Simulation summary

GaCu3Ni3Ta (space group Pmmm), -0.8% strain applied along the [100] axis
functional: PET-OMat-S (machine-learned potential)
energy difference ΔE with respect to the unstrained lattice: 0.118 meV/atom
σ (uniaxial, tension positive): -0.373 GPa

InCuSSe (space group R3m), +0.5% strain applied along the [11-20] axis
functional: PBE
energy difference ΔE with respect to the unstrained lattice: 0.076 meV/atom
σ (uniaxial, tension positive): 0.312 GPa